DFT results

PBE0-D3(BJ)/SMD//B3LYP-D4 gives the Si–N bond-breaking step in wet etching of silicon nitride by aqueous F⁻ (SiF-NH at one corner of a Si$_{4}$(NH)$_{6}$ cage cluster, H at the others) (3 further explicit waters, etchant at 1 mol/L, associative path) (remark: this method missed its lab check; in ωB97M-V/SMD it lies below a neighboring minimum, so is no barrier from that side) a free energy at 25 °C of the third activated complex (cleavage of the Si-N bond) with the separated reactants taken as zero of 40.5 kJ mol⁻¹. ωB97M-V/SMD//B3LYP-D4 gives the aqueous cleavage of the Si-O bond of Si(OH)2F-OSiH3 (a cluster model of SiO2) by water (helped by acetic acid) (3 further explicit waters, etchant at 1 mol/L, associative path) (remark: this method missed its lab check; in ωB97M-V/SMD it lies below a neighboring minimum, so is no barrier from that side) a G$_{rel}$ of the 3rd TS (H transfer, T = 25 °C, zero at separated reactants) of 50.2 kJ mol⁻¹. ωB97M-V/SMD//B3LYP-D4 predicts that the oxidative attack of aqueous H$_{2}$O$_{2}$, together with NH$_{3}$, on the Ge–Si bond of the SiGe model cluster GeH$_{2}$(SiH$_{3}$)-SiH$_{3}$ (3 further explicit waters, etchant at 1 mol/L, its parts already together, multistep oxidation) (remark: this method missed its lab check; the vibrations don't confirm a saddle) has a Gibbs energy of the third transition state relative to the separated reactants (Ge-O forms, O-O breaks and 2 H transfers, 25 °C) of 78.0 kJ/mol. PBE0-D3(BJ)/SMD//B3LYP-D4 gives the aqueous oxidation of the Si-P bond of SiH2(OH)-PH2 (a cluster model of phosphorus-doped silicon) by peracetic acid (3 further explicit waters, etchant at 1 mol/L, multistep oxidation) (remark: this method missed its lab check; no saddle was found, so a constrained structure stands in for it) a ΔG‡ for Si-O cleavage with H transfer via TS3 measured from the separated reactants at 25 °C of -275.3 kJ mol⁻¹. ωB97M-V/C-PCM//B3LYP-D4 predicts that the aqueous cleavage of the In-O bond of In(OH)2(H2O)-OSn(OH)3 (a cluster model of an oxide of In, Ga, Zn or Sn, such as IGZO or ITO) by HF2⁻ (3 further explicit waters, etchant at 1 mol/L, a path on which the metal first binds the new group) (remark: this method missed its lab check; in ωB97M-V/SMD it lies below a neighboring minimum, so is no barrier from that side; includes the metal's uptake of water; the metal may hold too few waters; forms with a further bridge, which can be much lower, were left out) has a free energy at 25 °C of the third activated complex (cleavage of the In-O bond) with the separated reactants taken as zero of -102.5 kJ mol⁻¹. LC-ωPBE-D3(BJ)/SMD//B3LYP-D4 predicts that the aqueous cleavage of the Si-H bond of SiH(SiH3)2-H (a cluster model of silicon) by OH⁻ (4 further explicit waters, etchant at 1 mol/L, associative path) (remark: this method missed its lab check; in ωB97M-V/SMD it lies below a neighboring minimum, so is no barrier from that side) has a G$_{rel}$ of the 3rd TS (H transfer, T = 25 °C, zero at separated reactants) of 60.5 kJ mol⁻¹. LC-ωPBE-D3(BJ)/SMD//B3LYP-D4 predicts that the reaction in which H$_{2}$O$_{2}$ in water oxidizes the germanium–sulfur bond of the GeS$_{2}$ model cluster GeH$_{2}$(OH)-SGeH$_{3}$ (3 further explicit waters, etchant at 1 mol/L, multistep oxidation) (remark: this method missed its lab check; no saddle was found, so a constrained structure stands in for it) has a free-energy change at 25 °C on going from the isolated reactants to the third transition state (formation of the Ge-O bond) of -95.3 kJ mol⁻¹. ωB97M-V/SMD//B3LYP-D4 predicts that the aqueous Si(CH$_{2}$SiH$_{3}$)$_{2}$(OH)-CH$_{2}$SiH$_{3}$ + HF reaction (Si-C cleavage, SiC or SiCO cluster model) (3 further explicit waters, etchant at 1 mol/L, dissociative path) (remark: this method missed its lab check; no saddle was found, so a constrained structure stands in for it) has a free energy of TS3 with respect to the isolated reactants at 25 °C for Si–F bond formation with 3 hydrogen transfers of 126.3 kJ mol⁻¹. PBE0-D3(BJ)/SMD//B3LYP-D4 predicts that the aqueous cleavage of the Si-O bond of SiF3-OAs(OH)2 (a cluster model of arsenic-doped oxide) by acid hydrolysis with H3O⁺ (3 further explicit waters, etchant at 1 mol/L, associative path) (remark: this method missed its lab check; in ωB97M-V/SMD it lies below a neighboring minimum, so is no barrier from that side; probably too high, as the hydronium must stay beside the bond) has a G$_{rel}$ of the 3rd TS (H transfer, T = 25 °C, zero at separated reactants) of 42.3 kJ mol⁻¹. ωB97M-V/C-PCM//B3LYP-D4 predicts that the aqueous cleavage of the Si-O bond of Si(CH=CH2)(OH)2-OSiH3 (a cluster model of a low-k film or a silane's monolayer) by HF with H3O⁺ (3 further explicit waters, etchant at 1 mol/L, its parts already together, associative path) (remark: this method missed its lab check; in ωB97M-V/SMD it lies below a neighboring minimum, so is no barrier from that side) has a free energy at 25 °C of the third activated complex (cleavage of the Si-O bond) with the separated reactants taken as zero of 33.4 kJ mol⁻¹. LC-ωPBE-D3(BJ)/SMD//B3LYP-D4 gives the aqueous cleavage of the Si-Si bond of Si(OSiH3)3-SiH3 (a cluster model of silicon under its native oxide) by OH⁻ (3 further explicit waters, etchant at 1 mol/L, associative path) (remark: this method missed its lab check; in ωB97M-V/SMD it lies below a neighboring minimum, so is no barrier from that side) a G$_{rel}$ of the 3rd TS (H transfer, T = 25 °C, zero at separated reactants) of 2.0 kJ mol⁻¹. ωB97M-V/C-PCM//B3LYP-D4 predicts that the aqueous cleavage of the Zr-O bond of ZrF3-OZr(OH)3 (a cluster model of ZrO2) by H2O2 (keeping its O-O bond) (3 further explicit waters, etchant at 1 mol/L, a path on which the metal first binds the new group) (remark: this method missed its lab check; in ωB97M-V/SMD it lies below a neighboring minimum, so is no barrier from that side; includes the metal's uptake of water; the metal may hold too few waters; forms with a further bridge, which can be much lower, were left out) has a Gibbs free energy of TS3 (Zr–O bond formation with H transfer) relative to the separated reactants at 25 °C of -131.8 kJ mol⁻¹. DLPNO-CCSD(T)/CBS//B3LYP-D4 plus ωB97M-V/SMD solvation predicts that HF-mediated Ga–P bond scission in the GaP model cluster Ga(OH)$_{2}$(H$_{2}$O)-PH$_{2}$ in water (3 further explicit waters, etchant at 1 mol/L, a path on which the metal first binds the new group) (remark: this method missed its lab check; in ωB97M-V/SMD it lies below a neighboring minimum, so is no barrier from that side; includes the metal's uptake of water; the metal may hold too few waters) has a free energy at 25 °C of the third activated complex (cleavage of the Ga-P bond) with the separated reactants taken as zero of -10.6 kJ mol⁻¹. ωB97M-V/C-PCM//B3LYP-D4 gives the aqueous cleavage of the Si-N bond of Si(NH2)3-NHSiH3 (a cluster model of silicon nitride) by HO2⁻ (keeping its O-O bond) (3 further explicit waters, etchant at 1 mol/L, associative path) (remark: this method missed its lab check; in ωB97M-V/SMD it lies below a neighboring minimum, so is no barrier from that side) a ΔG‡ for Si-N cleavage with H transfer via TS3 measured from the separated reactants at 25 °C of 61.0 kJ mol⁻¹. ωB97M-V/SMD//B3LYP-D4 predicts that the aqueous cleavage of the Ge-Ge bond of GeH(GeH3)F-GeH3 (a cluster model of germanium) by water (3 further explicit waters, in pure water, associative path) (remark: this method missed its lab check; in ωB97M-V/SMD it lies below a neighboring minimum, so is no barrier from that side) has a G$_{rel}$ of the 3rd TS (H transfer, T = 25 °C, zero at separated reactants) of 133.4 kJ mol⁻¹. ωB97M-V/SMD//B3LYP-D4 predicts that the breaking of the Si-O bond in a cluster model of SiO$_{2}$, SiF$_{3}$-OSi(OH)F$_{2}$, on reaction with F⁻ in the aqueous phase (3 further explicit waters, etchant at 1 mol/L, associative path) (remark: this method missed its lab check; in ωB97M-V/SMD it lies below a neighboring minimum, so is no barrier from that side) has a G$_{rel}$ of the 3rd TS (H transfer, T = 25 °C, zero at separated reactants) of -20.1 kJ mol⁻¹. r2SCAN-D4/SMD//B3LYP-D4 predicts that the Si–N bond-breaking step in wet etching of silicon nitride by aqueous F⁻ (SiH-NH at one corner of a Si$_{4}$(NH)$_{6}$ cage cluster, H at the others) (3 further explicit waters, etchant at 1 mol/L, associative path) (remark: this method missed its lab check; in ωB97M-V/SMD it lies below a neighboring minimum, so is no barrier from that side) has a free energy at 25 °C of the third activated complex (cleavage of the Si-N bond) with the separated reactants taken as zero of 22.0 kJ mol⁻¹. ωB97M-V/C-PCM//B3LYP-D4 predicts that the aqueous cleavage of the Ti-N bond of Ti(OH)3-NHTi(OH)3 (a cluster model of the oxidised surface of a nitride of Ti) by oxalic acid (3 further explicit waters, etchant at 1 mol/L, a path on which the metal first binds the new group) (remark: this method missed its lab check; no saddle was found, so a constrained structure stands in for it; includes the metal's uptake of water; the metal may hold too few waters; forms with a further bridge, which can be much lower, were left out) has a free energy at 25 °C of the third activated complex (cleavage of the Ti-N bond) with the separated reactants taken as zero of -19.2 kJ mol⁻¹. LC-ωPBE-D3(BJ)/SMD//B3LYP-D4 predicts that the reaction of Si(OSiH$_{3}$)(OH)$_{2}$–OSiH$_{3}$ (model compound for SiO$_{2}$) with H$_{3}$PO$_{4}$ and the H$_{3}$O⁺ ion that cleaves the Si–O linkage in water (3 further explicit waters, etchant at 1 mol/L, its parts already together, associative path) (remark: this method missed its lab check; in ωB97M-V/SMD it lies below a neighboring minimum, so is no barrier from that side) has a free energy at 25 °C of the third activated complex (cleavage of the Si-O bond) with the separated reactants taken as zero of 63.6 kJ mol⁻¹. ωB97M-V/C-PCM//B3LYP-D4 predicts that the reaction in which OH⁻, accompanied by N(CH$_{3}$)$_{4}$⁺, splits the Si–N bond of the silicon nitride model fragment Si(OH)$_{3}$-NHSiH$_{3}$ in an aqueous medium (3 further explicit waters, etchant at 1 mol/L, its parts already together, associative path) (remark: this method missed its lab check; in ωB97M-V/SMD it lies below a neighboring minimum, so is no barrier from that side) has a ΔG‡ for Si-N cleavage with H transfer via TS3 measured from the separated reactants at 25 °C of 21.4 kJ mol⁻¹. PBE0-D3(BJ)/SMD//B3LYP-D4 gives Si–Si bond breaking by HF attack on SiH$_{2}$(OH)-Si(OH)$_{3}$ in water (cluster model for Si) (3 further explicit waters, etchant at 1 mol/L, associative path) (remark: this method missed its lab check; in ωB97M-V/SMD it lies below a neighboring minimum, so is no barrier from that side) a Gibbs free energy of TS3 (3 H transfers) relative to the separated reactants at 25 °C of 69.0 kJ mol⁻¹. ωB97M-V/C-PCM//B3LYP-D4 predicts that the breaking of the Si-Ge bond in a cluster model of SiGe, SiH(GeH$_{3}$)F-GeH$_{3}$, on reaction with F⁻ in the aqueous phase (3 further explicit waters, etchant at 1 mol/L, associative path) (remark: this method missed its lab check; no saddle was found, so a constrained structure stands in for it) has a free-energy change at 25 °C on going from the isolated reactants to the third transition state (formation of the Si-O bond) of 29.4 kJ mol⁻¹. PBE0-D3(BJ)/SMD//B3LYP-D4 predicts that H$_{3}$PO$_{4}$-assisted hydrolysis of the Si–N bond in the SiCN cluster model Si(NH$_{2}$)$_{3}$-NHSi(CH$_{3}$)$_{3}$ in aqueous solution (3 further explicit waters, etchant at 1 mol/L, associative path) (remark: this method missed its lab check; in ωB97M-V/SMD it lies below a neighboring minimum, so is no barrier from that side) has a G$_{rel}$ of the 3rd TS (H transfer, T = 25 °C, zero at separated reactants) of -68.3 kJ mol⁻¹. r2SCAN-D4/SMD//B3LYP-D4 predicts that ethylenediamine-promoted aqueous Si-Si hydrolysis in Si(OH)$_{3}$-SiH$_{3}$ (Si cluster model) (3 further explicit waters, etchant at 1 mol/L, associative path) (remark: this method missed its lab check; a structure keeps a stray imaginary mode) has a G$_{rel}$ of the 3rd TS (H transfer, T = 25 °C, zero at separated reactants) of -4.5 kJ mol⁻¹.